With PET-MAD-S 1.6 (machine-learned potential), we obtain for vacancy-ordered double perovskite cesium chlorostannate(110) surface (7.3 Å slab) a surface energy of 0.1 J/m².
Calculations on tetragonal copper aluminium ditelluride(110) surface (I-42d, tetragonal) (4.3 Å slab) with PET-OMAD-S (machine-learned potential) yield a surface energy of 0.4 J/m².
With PBEsol, we obtain for monoclinic CRu2Si(100) surface (P2_1, monoclinic) (13.2 Å slab) a surface energy of 2.2 J/m².
Calculations on rock salt nickel monohydride(001) surface (9.3 Å slab) with PBEsol yield a surface energy of 1.6 J/m².
Calculations on orthorhombic N2Na3O6P(010) surface (Imm2, orthorhombic) (15.7 Å slab) with revPBE (remark: doubtful: it includes the strain energy of another functional's geometry) yield a surface energy of 0.2 J/m².
With PBEsol, we obtain for monoclinic CoNiSi4(100) surface (C2/m, monoclinic) (18.5 Å slab) a surface energy of 1.5 J/m².
With PBE, we obtain for tetragonal copper monoxide(101) surface (P4_2/mmc, tetragonal) (7.7 Å slab) a surface energy of 0.6 J/m².
Calculations on rhombohedral CuTa(10-10) surface (R-3m, rhombohedral) (6.5 Å slab) with PBE yield a surface energy of 1.9 J/m².
With WC, we obtain for rock salt titanium(III) nitride(001) surface (8.4 Å slab) (remark: doubtful: it includes the strain energy of another functional's geometry) a surface energy of 1.6 J/m².
With vdW-DF-cx, we obtain for the (001) surface of Fe (Fm-3m) (3.4 Å film) (remark: doubtful) a surface energy of 3.2 J/m². Experiment gives Fe (phase not stated) a mean surface energy of 2 J/m² (at elevated temperature).
Calculations on rhombohedral ordered Cd0.5Zn0.5S(11-20) surface (R3m, rhombohedral) (3.9 Å slab) with PET-OMAD-S (machine-learned potential) yield a surface energy of 0.3 J/m².
With PET-OMat-S (machine-learned potential), we obtain for rhombohedral NiPd(10-10) surface (R-3m, rhombohedral) (6.1 Å slab) a surface energy of 1.7 J/m².
Calculations on rhombohedral carborundum(11-20) surface (R3m, rhombohedral) (7.7 Å slab) with revPBE (remark: doubtful: it includes the strain energy of another functional's geometry) yield a surface energy of 2.7 J/m². Experiment gives SiC (phase not stated) a mean surface energy of 2.8 J/m² (ceramic).
Calculations on the (110) surface of zinc-blende InP (F-43m) (4.2 Å film) with MACE-MPA-0+D3(BJ) (machine-learned potential) yield a surface energy of 0.7 J/m². Experimentally, it has a surface energy of 0.86 J/m² ((110) face, fracture surface energy).
Calculations on hexagonal titanium monosulphide(10-10) surface (P6_3/mmc, hexagonal) (8.5 Å slab) with PBE yield a surface energy of 1.1 J/m².
With PBE, we obtain for trigonal CoNiPd(11-20) surface (P3m1, trigonal) (6.6 Å slab) a surface energy of 1.7 J/m².
Calculations on bcc wolfram(110) surface (13.5 Å slab) with PW91 (remark: doubtful: it includes the strain energy of another functional's geometry) yield a surface energy of 3.1 J/m². In experiments on W (Im-3m), the mean surface energy is 2.9 J/m² (crystal-vapour).
With PBE+D3(BJ), we obtain for tetragonal AgKTe(100) surface (P4/nmm, tetragonal) (14.2 Å slab) (remark: doubtful: it includes the strain energy of another functional's geometry) a surface energy of 0.5 J/m².
With r2SCAN, we obtain for hexagonal La2SSe2(11-20) surface (P-6m2, hexagonal) (7.0 Å slab) (remark: doubtful: it includes the strain energy of another functional's geometry) a surface energy of 0.6 J/m².
With PBE, we obtain for the (11-20) surface of In3Ga2AsSb4 (R3m) (9.0 Å film) a surface energy of 0.4 J/m².
With PBEsol, we obtain for the (001) surface of PtPdTe4 (P21/c) (6.6 Å film) a surface energy of 0.3 J/m².
Calculations on the (001) surface of alpha-Sr2VO4 (I4/mmm) (19.2 Å film) with PBEsol (remark: doubtful: it includes the strain energy of another functional's geometry) yield a surface energy of 0.7 J/m².
Calculations on the (10-10) surface of delta′-NbN (P63/mmc) (10.3 Å film) with PBE yield a surface energy of 2.2 J/m².
With vdW-DF-C09, we obtain for tetragonal GaMnNi2(100) surface (I4/mmm, tetragonal) (5.6 Å slab) (remark: doubtful: it includes the strain energy of another functional's geometry) a surface energy of 2.5 J/m².